Computed values

DFT (r2SCAN) predicts that VCrPt6 (P-6m2) has a V magnetic moment of 1.39 μ_B. hybrid DFT (HSE06) gives C12H10Br3N3O2 (P-1) a calculated minimum direct band gap of 2.02 eV and a calculated E_gap with SO coupling of 1.95 eV.